Computed values

Compound	Space group	Theory	Remark	Formation enthalpy [eV/atom]
MnLaGe	No. 129	r2SCAN	doubtful: it relaxed to a cell whose proportions differ from the given one's by over 8%	-0.64
Hf3MgC4	No. 221	HSE06	-	-0.36
PbSbO2Cl	No. 63	BEEF-vdW	-	-1.42
BaAgO2	Cmcm	r2SCAN	-	-1.44
Sn2MgP2	No. 36	LDA	doubtful: it includes the strain energy of another functional's geometry	-0.19
Hg8S7Se	P3m1	r2SCAN	-	-0.23
InAl3Se4	No. 221	MACE-MPA-0 (machine-learned potential)	-	-0.39
SrMgCu2	R-3m	PBEsol	-	-0.04
HgPb5Se3Te3	No. 156	revTPSS	doubtful: it includes the strain energy of another functional's geometry	-0.37
RuMo4	No. 87	r2SCAN	-	0.10
Bi6Ga5In	No. 156	PBEsol+D3(BJ)	doubtful: it includes the strain energy of another functional's geometry	0.13
MnCoCaGe2	No. 119	LDA	-	-0.44
Cs2LaAgI6	P-3m1	r2SCAN	-	-1.65
Co2CaBP	No. 107	HSE06	-	-0.41
HfZrSe4	No. 12	r2SCAN+rVV10	-	-1.56
NbTaTiC3	No. 99	PBEsol	-	-0.77